First-principles data

half-Heusler yttrium platinum bismuth (+1.6% uniaxial strain along [001], other dimensions held) was studied in MACE-MPA-0+D3(BJ) (machine-learned potential), where its energy relative to the unstrained cell equals 2.919 meV/atom and its uniaxial stress, positive in tension equals 2.321 GPa.
Within RPBE, a 2D sheet of InGaS2 (indium gallium sulfide) (-0.5% biaxial strain in its plane) is found to have an energy relative to the unstrained cell of 0.346 meV/atom and a mean in-plane stress, positive in tension of -0.369 N/m.
Within BLYP, Mg3CdO4 (magnesium cadmium oxide) (Pm-3m) (+1% biaxial strain in the (001) plane) is found to have an energy relative to the unstrained cell of 1.489 meV/atom and a mean in-plane stress, positive in tension of 2.162 GPa.
GaAl2N3 (gallium aluminum nitride) (Cmc21) (+3% shear strain between [010] and [100]) was studied in CHGNet 0.3.0 (machine-learned potential), where its energy relative to the unstrained cell equals 2.077 meV/atom and its shear stress equals 2.068 GPa.
Within PBE+D3(BJ), MgSiO3 (R3c) (-1.6% uniaxial strain along [1-100]) is found to have an energy relative to the unstrained cell of 2.859 meV/atom and a uniaxial stress, positive in tension of -6.681 GPa.
Within PET-MAD-S 1.6+D3(BJ) (machine-learned potential), Ga4TeSe2S (P3m1) (+3% biaxial strain in the (0001) plane, other dimensions held) is found to have an energy relative to the unstrained cell of 15.19 meV/atom and a mean in-plane stress, positive in tension of 3.075 GPa.
IrMoO5 (iridium molybdenum oxide) (Amm2) (-1.6% biaxial strain in the (001) plane) was studied in DFT (PBEsol), where its energy relative to the unstrained cell equals 12.90 meV/atom and its mean in-plane stress, positive in tension equals -9.965 GPa.
Within PET-OMat-S (machine-learned potential), AuCuSn2 intermetallic (P-31m) (+2.4% uniaxial strain along [1-100], other dimensions held) is found to have an energy relative to the unstrained cell of 4.060 meV/atom and a uniaxial stress, positive in tension of 2.447 GPa.